Computed values

Compound  Space group  Case  Functional  Remark  Result  observed
trigonal Ga2BiLuO6  P-3m1, #164  -  SevenNet-l3i5 (machine-learned potential)  -  elastic stiffness c44 90.05 GPa  -
rhombohedral manganese metagermanate  R3c, #161  -  PET-OMat-S (machine-learned potential)  not the ground state  elastic stiffness c44 80.23 GPa; νH 0.270; aggregate compressional wave velocity VP 7.131 km/s; polycrystalline transverse sound velocity 4.005 km/s; Debye temperature from elastic constants 608.3 K  MnGeO3 (ilmenite structure, R-3): longitudinal speed of sound = 6.96 km/s (polycrystal), transverse speed of sound = 3.61 km/s (polycrystal); MnGeO3 (orthopyroxene (enstatite type), Pbca): Debye temperature = 230 K (calorimetric, from heat capacity between 15.6 and 29 K)
LuVHg  I4mm  -  PET-OMat-S (machine-learned potential)  not the ground state  elastic stiffness c44 35.08 GPa; νH 0.352; aggregate compressional wave velocity VP 3.088 km/s; polycrystalline transverse sound velocity 1.477 km/s; Debye temperature from elastic constants 178.0 K  -
trigonal Be2PI  P3m1, #156  lattice fixed to that of Be2AsI  DFT-LDA  doubtful  elastic stiffness c44 10.94 GPa; νH 0.215; aggregate compressional wave velocity VP 4.408 km/s; polycrystalline transverse sound velocity 2.656 km/s; Debye temperature from elastic constants 319.9 K  -
tetragonal IrTiSi2  P4/mmm, #123  -  MACE-MPA-0 (machine-learned potential)  doubtful: it relaxed to a cell whose proportions differ from the given one's by over 8%  elastic stiffness c44 54.78 GPa; νH 0.401; aggregate compressional wave velocity VP 5.732 km/s; polycrystalline transverse sound velocity 2.328 km/s; Debye temperature from elastic constants 330.1 K  -
tetragonal ordered Sc0.75In0.25N  P4/mmm, #123  -  PET-OMat-S (machine-learned potential)  -  elastic stiffness c44 130.8 GPa; νH 0.222; aggregate compressional wave velocity VP 8.103 km/s; polycrystalline transverse sound velocity 4.847 km/s; Debye temperature from elastic constants 698.8 K  -
rhombohedral BiSbSe3  R3m, #160  -  rev-vdW-DF2  -  elastic stiffness c44 25.49 GPa; νH 0.243  -
tetragonal ordered Mg0.5Hg0.25Zn0.25O  P4mm, #99  -  MACE-MPA-0 (machine-learned potential)  -  elastic stiffness c44 27.34 GPa; νH 0.350; aggregate compressional wave velocity VP 5.034 km/s; polycrystalline transverse sound velocity 2.415 km/s; Debye temperature from elastic constants 354.8 K  -